Compound, Space group, Functional, L* value, Redness (a*), b* value, C* (CIELAB color)
La3Ru2Si4, C2/m, r2SCAN meta-GGA, 73, 1, 1, 2
Zr3CBi, Cmmm, r2SCAN meta-GGA, 73, 0.00, 6, 6
ZrPdAgAl, F-43m, r2SCAN meta-GGA, 71, -3, 7, 8
Hf3TaGa2, Fmm2, r2SCAN meta-GGA, 74, 4, -1, 4
Sr2Sn2Bi, Cmmm, r2SCAN+rVV10, 75, -4, 2, 4
La2Pt4AuGa3, P-4m2, r2SCAN meta-GGA, 75, 3, 7, 7
Ca3Y3MgTe8, R-3m, r2SCAN+rVV10, 56, 1, -11, 11
LaPd4Al8, I4/mmm, r2SCAN meta-GGA, 79, 2, 3, 4
Y4CAsS2, I4/mmm, r2SCAN meta-GGA, 60, 4, 5, 6
TaNb, P21/m, r2SCAN meta-GGA, 74, 4, -3, 5
LaEuRu4Si4, P4/mmm, r2SCAN meta-GGA, 74, -3, 8, 8
Hf3AuC2, P63/mmc, r2SCAN meta-GGA, 77, 2, 16, 16
LaAcTh2Sb4, P2/m, r2SCAN+rVV10, 67, -2, -4, 5
Nb6Mo5Zn, Immm, r2SCAN meta-GGA, 83, 0.00, 4, 4
La3Zn3Sn2, Cmcm, r2SCAN meta-GGA, 74, -1, 3, 3
Ca4In3Ge, P4/mmm, r2SCAN meta-GGA, 83, 4, 11, 12